Within DFT-r2SCAN, InGaO3 in Cm (-2% uniaxial strain along [010]) is found to have an effective mass of electrons of 0.21 mₑ.